Simulation summary

Zr₅Te₄ [I4/m, tetragonal], Co substituting for Zr (12-fold site), substituted fraction x = 1/15
functional: DFT-HSE06
density of electronic states g(E) within roughly 0.4 eV on either side of the Fermi level: 0.418 states/eV per atom
spin polarization ratio near the Fermi energy: 0.11 %
cell spin magnetic moment: 2.035 μB
max. atomic spin moment m_s: 2.084 μB

SnSi₃CGe₃ [Pmm2, orthorhombic], neutral C monovacancy, supercell size: 32 atoms
functional: DFT-PBEsol
density of electronic states g(E) within roughly 0.4 eV on either side of the Fermi level: 0.265 states/eV per atom

IrPt₃Sb₈ [R3̄, rhombohedral], neutral Pt monovacancy, supercell size: 24 atoms
functional: DFT-r2SCAN
density of electronic states g(E) within roughly 0.4 eV on either side of the Fermi level: 0.380 states/eV per atom

Nb4AuSiC2 [P-6m2], neutral Si vacancy, 32-atom cell
functional: DFT (LDA)
density of electronic states g(E) within roughly 0.4 eV on either side of the Fermi level: 0.498 states/eV per atom

SrPt₂In₂ [P2₁/m, monoclinic]
functional: SOGGA11
density of electronic states g(E) within roughly 0.4 eV on either side of the Fermi level: 0.466 states/eV per atom

Hf3Zr4TiN8 [Cm]
functional: WC
density of electronic states g(E) within roughly 0.4 eV on either side of the Fermi level: 0.334 states/eV per atom

Au₆InSn₃ [Cmc2₁, orthorhombic], neutral C in an interstitial position, supercell size: 40 atoms
functional: DFT (LDA)
density of electronic states g(E) within roughly 0.4 eV on either side of the Fermi level: 0.356 states/eV per atom

PdPt₅Cu₄ [P2/m, monoclinic]
functional: HISS
remark: doubtful: the k-mesh, or the interpolation on it, may be too coarse
density of electronic states g(E) within roughly 0.4 eV on either side of the Fermi level: 0.497 states/eV per atom

VPd₁₂Ag₃ [P4/mmm, tetragonal], neutral Ag monovacancy (site 2 of 2), supercell size: 32 atoms
functional: DFT-r2SCAN
density of electronic states g(E) within roughly 0.4 eV on either side of the Fermi level: 0.969 states/eV per atom

zeta′-Au₅Sn, Y substituting for Au (next to 10 Au and 2 Sn), substituted fraction x = 1/20
functional: optB86b-vdW
density of electronic states g(E) within roughly 0.4 eV on either side of the Fermi level: 0.323 states/eV per atom

Nb₅MoSn₂ [P4̄m2, tetragonal]
functional: DFT-PBEsol
density of electronic states g(E) within roughly 0.4 eV on either side of the Fermi level: 1.007 states/eV per atom

Ti₃VGe₄Si₄ [C2, monoclinic], neutral Ge monovacancy (next to 3 Ge, 2 Si, 2 Ti and 3 V), supercell size: 36 atoms
functional: DFT (LDA)
density of electronic states g(E) within roughly 0.4 eV on either side of the Fermi level: 0.450 states/eV per atom

Pd₂InF₈ [C2/m, monoclinic], Cl substituting for F (site 3 of 3), substituted fraction x = 1/24
functional: BEEF-vdW
density of electronic states g(E) within roughly 0.4 eV on either side of the Fermi level: 0.257 states/eV per atom

CaScTiPt2 [I-4m2], Ta substituting for Sc, 1 in 5
functional: DFT-PBEsol
density of electronic states g(E) within roughly 0.4 eV on either side of the Fermi level: 0.724 states/eV per atom

theta-Al2Cu [I4/mcm], Ta substituting for Cu, 12.5% Ta
functional: DFT-r2SCAN
density of electronic states g(E) within roughly 0.4 eV on either side of the Fermi level: 0.354 states/eV per atom

CaCrF₆ [R3̄, rhombohedral], neutral Ca monovacancy, supercell size: 32 atoms
functional: DFT-PBEsol
density of electronic states g(E) within roughly 0.4 eV on either side of the Fermi level: 0.461 states/eV per atom
spin polarization ratio near the Fermi energy: 99.87 %
cell spin magnetic moment: 6 μB
max. atomic spin moment m_s: 1.634 μB

Nb3C2 [R-3c]
functional: DFT-PBEsol
density of electronic states g(E) within roughly 0.4 eV on either side of the Fermi level: 0.439 states/eV per atom

Mo₂Ir₃Co₃ [Pm, monoclinic], neutral Co-on-Ir antisite defect (site 1 of 3), supercell size: 32 atoms
functional: optPBE-vdW
density of electronic states g(E) within roughly 0.4 eV on either side of the Fermi level: 0.884 states/eV per atom
spin polarization ratio near the Fermi energy: 2.58 %
cell spin magnetic moment: 6.461 μB
max. atomic spin moment m_s: 0.834 μB

SrFe2PAs [I4mm], Sn substituting for As, 1 in 5
functional: SCAN+rVV10
density of electronic states g(E) within roughly 0.4 eV on either side of the Fermi level: 0.625 states/eV per atom

AgSn₄ [C2/m, monoclinic]
functional: DFT (LDA)
density of electronic states g(E) within roughly 0.4 eV on either side of the Fermi level: 0.423 states/eV per atom

HfRh₆Si₄ [P6̄m2, hexagonal]
functional: r2SCAN+rVV10
density of electronic states g(E) within roughly 0.4 eV on either side of the Fermi level: 0.380 states/eV per atom

NbGe2 [P6422], W substituting for Nb, 1 in 9
functional: HSE12
density of electronic states g(E) within roughly 0.4 eV on either side of the Fermi level: 0.250 states/eV per atom

Ta₄Mo₃ [I4/mmm, tetragonal], neutral Mo monovacancy (site 2 of 2), supercell size: 35 atoms
functional: DFT-HSE06
density of electronic states g(E) within roughly 0.4 eV on either side of the Fermi level: 0.771 states/eV per atom

Sr₂MgIr₃Sb₄ [P4̄m2, tetragonal], neutral Sb-on-Ir antisite defect (4-fold site), supercell size: 30 atoms
functional: rev-vdW-DF2
density of electronic states g(E) within roughly 0.4 eV on either side of the Fermi level: 0.396 states/eV per atom